Computed values

SevenNet-0 (machine-learned potential) run on CrCo2Zn2 [I4/mmm], neutral H interstitial, 25-atom cell, from the pure elements finished: defect formation enthalpy ΔHf = -0.2 eV
r2SCAN run on intermetallic La2Ru2Al [Immm], neutral La_Al center, 35-atom supercell, elemental reference states finished: defect formation enthalpy ΔHf = 1.0 eV
r2SCAN run on Pd2AuZn [P4/mmm], neutral Au-on-Zn antisite, 32-atom cell, from the pure elements finished: defect formation enthalpy ΔHf = 1.3 eV
PBEsol run on La2TaN3O [Immm], neutral V_Ta center, 35-atom supercell, elemental reference states (remark: doubtful: the cell isn't fully relaxed) finished: defect formation enthalpy ΔHf = 10.9 eV
SOGGA run on lanthanum titanium iridium silicide (La2TiIr3Si4) [P-4m2], neutral V_Si center (site 3 of 3), 30-atom supercell, elemental reference states (remark: doubtful: it includes the strain energy of another functional's geometry) finished: defect formation enthalpy ΔHf = 3.1 eV
LDA run on SnSi3C [R3m], neutral V_Si center (site 6 of 6), 40-atom supercell, elemental reference states (remark: doubtful: it includes the strain energy of another functional's geometry) finished: defect formation enthalpy ΔHf = -0.6 eV
vdW-DF2 run on strontium hafnium oxide (SrHfO3) [R-3], neutral V_Sr center, 30-atom supercell, elemental reference states (remark: doubtful: it includes the strain energy of another functional's geometry) finished: defect formation enthalpy ΔHf = 9.2 eV
PBEsol run on Sn3Ge4Si5 [P1], neutral V_Si center (next to 2 Ge, 1 Si and 1 Sn), 24-atom supercell, elemental reference states finished: defect formation enthalpy ΔHf = 1.5 eV
HSE06 run on V3GaN [Cmcm], neutral N vacancy, 30-atom cell, from the pure elements (remark: doubtful: it includes the strain energy of another functional's geometry) finished: defect formation enthalpy ΔHf = 3.3 eV
AM05 run on hafnium tin oxide (HfSnO4) [P-42_1m], neutral Sn_Hf center, 24-atom supercell, elemental reference states (remark: doubtful: it includes the strain energy of another functional's geometry) finished: defect formation enthalpy ΔHf = 5.3 eV
SevenNet-0 (machine-learned potential) run on potassium titanium fluoride (KTi2F7) [Cmmm], neutral V_F center (site 1 of 3), 30-atom supercell, elemental reference states finished: defect formation enthalpy ΔHf = 4.9 eV
LDA run on calcium manganese nickel phosphide (CaMnNiP2) [I-4m2], neutral V_Ca center, 25-atom supercell, elemental reference states (remark: doubtful: it includes the strain energy of another functional's geometry) finished: defect formation enthalpy ΔHf = 3.1 eV